Task: estimate the rev-vdW-DF2 result for the reaction Ni(iPr-dad)2(g) + 38 O3(g) → Ni(s) + 12 CO2(g) + 4 HCN(g) + 38 O2(g) + 14 H2O(g) (iPr-dad: 1,4-diisopropyl-1,4-diazabutadiene) (remark: this method missed its lab check, putting depositions too far uphill).
Answer: electronic energy of reaction -121.15 eV, reaction Gibbs energy at 200 °C with all gaseous species at partial pressures of 1 bar -141.79 eV, reaction Gibbs energy at 300 °C with all gaseous species at partial pressures of 1 bar -146.12 eV and reaction Gibbs energy at 400 °C with all gaseous species at partial pressures of 1 bar -150.35 eV

Task: estimate the rev-vdW-DF2 result for the reaction Pt(acac)2(g) + 6 N2H4(g) → Pt(s) + 6 HCN(g) + 4 CO(g) + 7 H2(g) + 6 NH3(g) (acac: acetylacetonate) (remark: this method missed its lab check, putting depositions too far uphill).
Answer: electronic energy of reaction 6.64 eV, reaction Gibbs energy at 200 °C with all gaseous species at partial pressures of 1 bar -6.91 eV, reaction Gibbs energy at 300 °C with all gaseous species at partial pressures of 1 bar -9.22 eV and reaction Gibbs energy at 400 °C with all gaseous species at partial pressures of 1 bar -11.54 eV

Task: estimate the optB88-vdW//rev-vdW-DF2 result for Mo(N(CH3)2)4(gas) + 2 SiH3CH3(gas) → MoSi2(solid) + 4 CH3NCH2(gas) + 4 H2(gas) + 2 CH4(gas) (remark: this method missed its lab check, putting depositions too far uphill).
Answer: electronic energy of reaction 1.50 eV, reaction Gibbs energy at 200 °C with all gaseous species at partial pressures of 1 bar -3.48 eV, reaction Gibbs energy at 300 °C with all gaseous species at partial pressures of 1 bar -4.38 eV and reaction Gibbs energy at 400 °C with all gaseous species at partial pressures of 1 bar -5.28 eV

Q: What does optB88-vdW//rev-vdW-DF2 give for the reaction 106/5 CuAl(s) + Cu(acac)2(g) → 37/15 Cu9Al4(s) + 4/3 Al2O3(s) + 13/6 Al4C3(s) + 7/2 CH4(g) (acac: acetylacetonate) (remark: this method missed its lab check, putting depositions too far uphill)?
A: The electronic energy of reaction is -18.73 eV, the reaction Gibbs energy at 200 °C with all gaseous species at partial pressures of 1 bar is -19.76 eV, the reaction Gibbs energy at 300 °C with all gaseous species at partial pressures of 1 bar is -19.87 eV and the reaction Gibbs energy at 400 °C with all gaseous species at partial pressures of 1 bar is -20.01 eV.

Q: What does optB88-vdW//rev-vdW-DF2 give for the reaction Cu(acac)2(g) + 4 AlCl3(g) → Cu(s) + 4 AlCl(g) + 3 C2H2(g) + 4 CO(g) + 8 HCl(g) (acac: acetylacetonate) (remark: this method missed its lab check, putting depositions too far uphill)?
A: The electronic energy of reaction is 26.23 eV, the reaction Gibbs energy at 200 °C with all gaseous species at partial pressures of 1 bar is 14.84 eV, the reaction Gibbs energy at 300 °C with all gaseous species at partial pressures of 1 bar is 12.77 eV and the reaction Gibbs energy at 400 °C with all gaseous species at partial pressures of 1 bar is 10.70 eV.

Q: What does r2SCAN+rVV10//rev-vdW-DF2 give for the reaction TaBr5(g) + H2(g) + NH3(g) → TaN(s) + 5 HBr(g) (remark: this method missed its lab check, putting depositions too far uphill)?
A: The electronic energy of reaction is 2.29 eV, the reaction Gibbs energy at 200 °C with all gaseous species at partial pressures of 1 bar is 0.74 eV, the reaction Gibbs energy at 300 °C with all gaseous species at partial pressures of 1 bar is 0.49 eV and the reaction Gibbs energy at 400 °C with all gaseous species at partial pressures of 1 bar is 0.25 eV.

Task: estimate the RPBE//rev-vdW-DF2 result for the reaction Ru(dmpd)2(g) + 7/9 O3(g) → Ru(s) + 11/6 Hdmpd(g) + 7/6 CO2(g) (Hdmpd: 2,4-dimethyl-1,3-pentadiene, dmpd: 2,4-dimethylpentadienyl) (remark: this method missed its lab check, putting depositions too far uphill).
Answer: electronic energy of reaction -7.25 eV, reaction Gibbs energy at 200 °C with all gaseous species at partial pressures of 1 bar -8.49 eV, reaction Gibbs energy at 300 °C with all gaseous species at partial pressures of 1 bar -8.76 eV and reaction Gibbs energy at 400 °C with all gaseous species at partial pressures of 1 bar -9.02 eV

Task: estimate the optB88-vdW//rev-vdW-DF2 result for the reaction 3 Al(C2H5)3(g) + 2 Ni(CO)4(g) → Ni2Al3(s) + 9 C2H4(g) + 8 CO(g) + 9/2 H2(g) (remark: this method missed its lab check, putting depositions too far uphill).
Answer: electronic energy of reaction 10.52 eV, reaction Gibbs energy at 200 °C with all gaseous species at partial pressures of 1 bar -1.33 eV, reaction Gibbs energy at 300 °C with all gaseous species at partial pressures of 1 bar -3.45 eV and reaction Gibbs energy at 400 °C with all gaseous species at partial pressures of 1 bar -5.56 eV

Task: estimate the RPBE//rev-vdW-DF2 result for the reaction WCl5(g) + 5/3 NH3(g) → W(s) + 5/6 N2(g) + 5 HCl(g) (remark: this method missed its lab check, putting depositions too far uphill).
Answer: electronic energy of reaction 1.88 eV, reaction Gibbs energy at 200 °C with all gaseous species at partial pressures of 1 bar -0.55 eV, reaction Gibbs energy at 300 °C with all gaseous species at partial pressures of 1 bar -0.94 eV and reaction Gibbs energy at 400 °C with all gaseous species at partial pressures of 1 bar -1.35 eV

Q: What does rev-vdW-DF2 give for the reaction TiF4(g) + 8 SiH2I2(g) → TiSi2(s) + 4 SiI4(g) + 2 SiF2(g) + 8 H2(g) (remark: this method missed its lab check, putting depositions too far uphill)?
A: The electronic energy of reaction is 1.45 eV, the reaction Gibbs energy at 200 °C with all gaseous species at partial pressures of 1 bar is -0.94 eV, the reaction Gibbs energy at 300 °C with all gaseous species at partial pressures of 1 bar is -1.37 eV and the reaction Gibbs energy at 400 °C with all gaseous species at partial pressures of 1 bar is -1.82 eV.

Q: What does RPBE//rev-vdW-DF2 give for the reaction Ir(cod)Cp(g) + 67/2 N2O(g) → Ir(s) + 12 CO2(g) + CO(g) + 67/2 N2(g) + 17/2 H2O(g) (cod: 1,5-cyclooctadiene) (remark: this method missed its lab check, putting depositions too far uphill)?
A: The electronic energy of reaction is -81.55 eV, the reaction Gibbs energy at 200 °C with all gaseous species at partial pressures of 1 bar is -98.13 eV, the reaction Gibbs energy at 300 °C with all gaseous species at partial pressures of 1 bar is -101.26 eV and the reaction Gibbs energy at 400 °C with all gaseous species at partial pressures of 1 bar is -104.45 eV.

Q: What does rev-vdW-DF2 give for the reaction Rh(hfac)(CO)2(g) + 10/3 O3(g) + 5/2 H2(g) → Rh(s) + 7 CO2(g) + 6 HF(g) (hfac: hexafluoroacetylacetonate) (remark: this method missed its lab check, putting depositions too far uphill)?
A: The electronic energy of reaction is -28.84 eV, the reaction Gibbs energy at 200 °C with all gaseous species at partial pressures of 1 bar is -32.74 eV, the reaction Gibbs energy at 300 °C with all gaseous species at partial pressures of 1 bar is -33.63 eV and the reaction Gibbs energy at 400 °C with all gaseous species at partial pressures of 1 bar is -34.50 eV.

Q: What does r2SCAN+rVV10//rev-vdW-DF2 give for the reaction Sc(Me-amd)Cp2(g) + 1/3 Si3H8(g) → ScSi(s) + 2 CpH(g) + C2H4(g) + 2 HCN(g) + 11/6 H2(g) (Me-amd: N,N'-dimethylacetamidinate) (remark: this method missed its lab check, putting depositions too far uphill)?
A: The electronic energy of reaction is 7.00 eV, the reaction Gibbs energy at 200 °C with all gaseous species at partial pressures of 1 bar is 2.79 eV, the reaction Gibbs energy at 300 °C with all gaseous species at partial pressures of 1 bar is 2.02 eV and the reaction Gibbs energy at 400 °C with all gaseous species at partial pressures of 1 bar is 1.26 eV.

Task: estimate the rev-vdW-DF2 result for the reaction TaI5(g) + 3 Al(CH3)3(g) → Al3Ta(s) + 2 C2H6(g) + 5 CH3I(g) (remark: this method missed its lab check, putting depositions too far uphill).
Answer: electronic energy of reaction 0.80 eV, reaction Gibbs energy at 200 °C with all gaseous species at partial pressures of 1 bar 0.03 eV, reaction Gibbs energy at 300 °C with all gaseous species at partial pressures of 1 bar -0.16 eV and reaction Gibbs energy at 400 °C with all gaseous species at partial pressures of 1 bar -0.34 eV

Task: estimate the optB88-vdW//rev-vdW-DF2 result for the reaction Ru(chd)(CO)3(g) + Al(C2H5)3(g) → RuAl(s) + chd(g) + 3 C2H4(g) + 3 CO(g) + 3/2 H2(g) (chd: 1,3-cyclohexadiene) (remark: this method missed its lab check, putting depositions too far uphill).
Answer: electronic energy of reaction 4.15 eV, reaction Gibbs energy at 200 °C with all gaseous species at partial pressures of 1 bar -0.68 eV, reaction Gibbs energy at 300 °C with all gaseous species at partial pressures of 1 bar -1.56 eV and reaction Gibbs energy at 400 °C with all gaseous species at partial pressures of 1 bar -2.42 eV

Task: estimate the r2SCAN+rVV10//rev-vdW-DF2 result for the reaction Ni(EtCp)2(g) + Si2H6(g) → NiSi2(s) + EtCpH(g) + cyclo[C(CHCH3)CHCHCHCH](g) + 3 H2(g) (EtCpH: 1-ethylcyclopentadiene) (remark: this method missed its lab check, putting depositions too far uphill).
Answer: electronic energy of reaction -0.81 eV, reaction Gibbs energy at 200 °C with all gaseous species at partial pressures of 1 bar -2.65 eV, reaction Gibbs energy at 300 °C with all gaseous species at partial pressures of 1 bar -2.99 eV and reaction Gibbs energy at 400 °C with all gaseous species at partial pressures of 1 bar -3.34 eV

Task: estimate the optB88-vdW//rev-vdW-DF2 result for the reaction Mo((CH3)3CN)2(N(CH3)2)2(g) + CH3CH(CH3)OH(g) → Mo(s) + 2 CH3C(CH3)NH(g) + CH3C(CH3)O(g) + 2 CH3NCH2(g) + 2 CH4(g) (remark: this method missed its lab check, putting depositions too far uphill).
Answer: electronic energy of reaction 2.83 eV, reaction Gibbs energy at 200 °C with all gaseous species at partial pressures of 1 bar -1.46 eV, reaction Gibbs energy at 300 °C with all gaseous species at partial pressures of 1 bar -2.26 eV and reaction Gibbs energy at 400 °C with all gaseous species at partial pressures of 1 bar -3.05 eV

Q: What does r2SCAN+rVV10//rev-vdW-DF2 give for the reaction Hf(N(CH3)2)3Cp(g) + SiCl4(g) → HfSi(s) + 4 C2H4(g) + 3 HCN(g) + 4 HCl(g) (remark: this method missed its lab check, putting depositions too far uphill)?
A: The electronic energy of reaction is 12.23 eV, the reaction Gibbs energy at 200 °C with all gaseous species at partial pressures of 1 bar is 4.78 eV, the reaction Gibbs energy at 300 °C with all gaseous species at partial pressures of 1 bar is 3.42 eV and the reaction Gibbs energy at 400 °C with all gaseous species at partial pressures of 1 bar is 2.07 eV.

Q: What does RPBE//rev-vdW-DF2 give for the reaction 5 TiCpCl3(g) + 7 SiH3N(CH3)2(g) → Ti5Si3(s) + 4 cyclo[CH(SiH3)CHCHCHCH](g) + CpH(g) + 7 CH3NCH2(g) + 15 HCl(g) (remark: this method missed its lab check, putting depositions too far uphill)?
A: The electronic energy of reaction is 24.99 eV, the reaction Gibbs energy at 200 °C with all gaseous species at partial pressures of 1 bar is 13.68 eV, the reaction Gibbs energy at 300 °C with all gaseous species at partial pressures of 1 bar is 11.64 eV and the reaction Gibbs energy at 400 °C with all gaseous species at partial pressures of 1 bar is 9.59 eV.

Task: estimate the r2SCAN+rVV10//rev-vdW-DF2 result for the reaction 2 MoOCl4(g) + 4 H2(g) + 4/3 NH3(g) → Mo2N(s) + 1/6 N2(g) + 8 HCl(g) + 2 H2O(g) (remark: this method missed its lab check, putting depositions too far uphill).
Answer: electronic energy of reaction 1.59 eV, reaction Gibbs energy at 200 °C with all gaseous species at partial pressures of 1 bar -0.47 eV, reaction Gibbs energy at 300 °C with all gaseous species at partial pressures of 1 bar -0.90 eV and reaction Gibbs energy at 400 °C with all gaseous species at partial pressures of 1 bar -1.31 eV

Q: What does rev-vdW-DF2 give for the reaction Ti(N(CH3)2)3Cp(g) + 1/2 Si2H6(g) → TiSi(s) + 3 CH3NCH2(g) + 5/2 C2H4(g) + 1/2 H2(g) (remark: this method missed its lab check, putting depositions too far uphill)?
A: The electronic energy of reaction is 4.03 eV, the reaction Gibbs energy at 200 °C with all gaseous species at partial pressures of 1 bar is 0.44 eV, the reaction Gibbs energy at 300 °C with all gaseous species at partial pressures of 1 bar is -0.26 eV and the reaction Gibbs energy at 400 °C with all gaseous species at partial pressures of 1 bar is -0.95 eV.

Task: estimate the RPBE//rev-vdW-DF2 result for the reaction 3/4 Pt(s) + N2O(g) → 1/4 Pt3O4(s) + N2(g) (remark: not checked against measurements).
Answer: electronic energy of reaction -0.91 eV, reaction Gibbs energy at 200 °C with all gaseous species at partial pressures of 1 bar -0.86 eV, reaction Gibbs energy at 300 °C with all gaseous species at partial pressures of 1 bar -0.85 eV and reaction Gibbs energy at 400 °C with all gaseous species at partial pressures of 1 bar -0.83 eV

Task: estimate the optB88-vdW//rev-vdW-DF2 result for the reaction 6 Cu(s) + O3(g) → 3 Cu2O(s) (remark: not checked against measurements).
Answer: electronic energy of reaction -6.18 eV, reaction Gibbs energy at 200 °C with all gaseous species at partial pressures of 1 bar -5.42 eV, reaction Gibbs energy at 300 °C with all gaseous species at partial pressures of 1 bar -5.28 eV and reaction Gibbs energy at 400 °C with all gaseous species at partial pressures of 1 bar -5.13 eV

Task: estimate the rev-vdW-DF2 result for the reaction 5 MoCl4(g) + 29/3 SiH3CH3(g) → Mo5Si3(s) + 20/3 SiHCl3(g) + 67/6 H2(g) + 29/3 CH3(g) (remark: this method missed its lab check, putting depositions too far uphill).
Answer: electronic energy of reaction 3.98 eV, reaction Gibbs energy at 200 °C with all gaseous species at partial pressures of 1 bar -4.12 eV, reaction Gibbs energy at 300 °C with all gaseous species at partial pressures of 1 bar -5.53 eV and reaction Gibbs energy at 400 °C with all gaseous species at partial pressures of 1 bar -6.96 eV